Simulation summary

crystal & symmetry & theory & result \\
\hline
Dion–Jacobson layered perovskite RbSr$_2$Ta$_3$O$_{10}$ & - & DD-r2SCANH with spin-orbit coupling & calculated band gap 4.7 eV \\
LaGeSi & No. 109 & DFT-r2SCAN & density 5.77 g/cm³; states at Fermi level 0.50 per eV per atom \\